Simulation summary

Crystal  Space group  observed  Theory  Remark  Calculated band gap [eV]
Ca8GeSb  P4mm  -  vdW-DF-cx  -  0.00
cupric oxide  P6222  -  r2SCAN+U  -  1.11
Cu2BeSiTe4  I-4  -  r2SCANh  -  1.39
corundum-type rhodium(III) oxide  -  band gap 1.4 eV (I)  HSEsol  -  2.55
BaTi2SnO6 (barium titanium tin oxide)  R3m  -  r2SCANh  -  2.55
15R-zinc sulfide  -  ZnS (β, F-43m): band gap 3.6 eV (0 K)  HSE06  -  3.46
3C-silicon carbide  -  band gap 2.2 eV (β (cubic, diamond-type))  r2SCANh  -  2.28
NbV3Co4Si4  P-43m  -  HSE06  -  1.35
Ga-Sn-Bi compound GaSnBi  R3m  -  r2SCAN+rVV10  -  0.00
La-Dy-Zn-Ga compound LaDyZn2Ga2  P3m1  -  PBEsol  4f levels left out  0.00
germanium ditelluride  I-42d  GeTe2 (amorphous): optical gap 0.85 eV (film, as-deposited, 100 nm thick, Tauc plot)  r2SCAN  -  0.71
disilicon dinitride oxide  Cmc21  -  HSE06  -  6.63
SnMo2O8 (tin molybdenum oxide)  C2/m  -  HSE06  -  3.89
Zr2B2C  R-3m  -  PBEsol  -  0.00
PbSb2O6-type CaSb2O6  P-31m  band gap 3.6 eV (layered structure)  HSE06  -  4.74
LiCaMgPTe  P3m1  -  TASK  -  2.95
CrB-type zirconium monosilicide  -  ZrSi (phase not stated): band gap 0 eV (metallic, no gap)  r2SCAN  -  0.00
Ga4Pb2SiO10  Fdd2  -  HSE06  -  5.17
CdK2GeSe4  Pca21  -  HSE06  -  2.50
Cu2MgCr4S8 (copper magnesium chromium sulfide)  R-3m  -  r2SCAN  -  0.49
NiPb8Si6O21  R-3c  -  HSE06  -  4.33
Bi2Al2NaRbSb6  Pmn21  -  r2SCAN+rVV10  -  0.57
GaSCl  Pmn21  -  HSE06+D3  -  4.44
lithium disilicate  Pbcn  -  HSE06  -  7.27